Formula & Space group & System & Functional & Remark & Result \\
\hline
Hf$_{3}$Pt$_{2}$Au & P4/mmm, tetragonal & - & PBEsol+SOC & - & near-Fermi-level density of states (DOS, window half-width ≈ 0.2 eV) 0.834 states/eV per atom \\
Ti2NbV2Fe & C2/m & -3% biaxial strain in the (100) plane & DFT (LDA) & doubtful: the average over energy may be far from the value at the Fermi level itself, and can even change the other way & near-Fermi-level density of states (DOS, window half-width ≈ 0.2 eV) 0.906 states/eV per atom \\
Cd$_{4}$LaY & F$\bar{4}$3m, cubic & at the lattice parameters of Mg$_{4}$LaY & DFT (r2SCAN) & - & near-Fermi-level density of states (DOS, window half-width ≈ 0.2 eV) 0.835 states/eV per atom \\
Cu2GaSi & P4/mmm & - & DFT (r2SCAN) & - & near-Fermi-level density of states (DOS, window half-width ≈ 0.2 eV) 0.316 states/eV per atom; polarization-averaged intraband plasma energy 9.249 eV; Drude ħω_p (ab-plane component) 9.768 eV; c-axis Drude plasma frequency 8.111 eV; directionally averaged resistivity–mean free path product 6.976 10⁻¹⁶ Ω m²; in-plane ρλ product 6.228 10⁻¹⁶ Ω m² \\
Ba2N2H & C2/c & +1% biaxial strain in the (001) plane & DFT (r2SCAN) & - & near-Fermi-level density of states (DOS, window half-width ≈ 0.2 eV) 0.392 states/eV per atom; ΔE vs. the undeformed cell 0.600 meV per atom; avg. in-plane stress (+ = tension) 0.437 GPa \\
AuCu$_{4}$Sb & F$\bar{4}$3m, cubic & - & TM & - & near-Fermi-level density of states (DOS, window half-width ≈ 0.2 eV) 0.220 states/eV per atom \\
MoRuP & P$\bar{6}$2m, hexagonal & - & AM05 & doubtful: the average over energy may be far from the value at the Fermi level itself, and can even change the other way & near-Fermi-level density of states (DOS, window half-width ≈ 0.2 eV) 0.914 states/eV per atom \\
Zr$_{2}$Cu$_{3}$ & P4/nmm, tetragonal & - & vdW-DF-cx & - & near-Fermi-level density of states (DOS, window half-width ≈ 0.2 eV) 0.569 states/eV per atom \\